DFT results

Task: estimate the r²SCAN+D3(BJ) result for TiZrZn2O6 (C2/m) (remark: doubtful: the cell and its end members may not have kept one structure).
Answer: energy of mixing from ZnZrO3 and ZnTiO3 in the C2/m structure 24.92 meV/atom